Simulation summary

| formula | symmetry | method | computed band gap with SOC [eV] |
|---|---|---|---|
| BaAu2Al2 | C2/c | r2SCAN | 0.00 |
| Y2MnPt3Ge4 | P-4m2 | r2SCAN | 0.00 |
| CaAgSn2 | P4/mmm | r2SCAN | 0.00 |
| AgSb | P-1 | HSE06 | 0.00 |
| Hf3AuGa3 | C2/m | r2SCAN | 0.00 |
| CsH2Te | Cmcm | HSE06 | 0.00 |
| Sc4Bi3As | Cmmm | r²SCAN+rVV10 | 0.00 |
| Ta4C3 | R3m | r2SCAN | 0.00 |
| CaAu2Zn4 | P4_2/mnm | r2SCAN | 0.00 |
| CuAgAuZn2 | Cmcm | r2SCAN | 0.00 |
| AuTi4N3 | P63/mmc | HSE06 | 0.00 |
| Mn2Ni2IrPtAl2 | P-4m2 | r2SCAN | 0.00 |
| Ga2BiAs | R3m | r²SCAN+rVV10 | 0.00 |
| CoNiIr4 | Cmc2_1 | r2SCAN | 0.00 |
| MgRuIrSb | F-43m | HSE06 | 0.00 |
| Ti2Ir2PdCuAl2 | P-4m2 | r2SCAN | 0.00 |
| MnIr4CuGa2 | P4/mmm | r2SCAN | 0.00 |
| Au2SnP2 | Cmcm | HSE06 | 0.00 |
| Hf2C | Pnma | r2SCAN | 0.00 |
| CdAm6Si2S14 | P3 | r2SCAN | 0.00 |
| Pd3Sb2S2 | I2_13 | r2SCAN | 0.00 |
| Ba8RhP3Cl4 | R-3m | HSE06 | 1.84 |
| Ca2Au2Bi | Cmmm | r²SCAN+rVV10 | 0.00 |
| HfMnRh6 | P4/mmm | r2SCAN | 0.00 |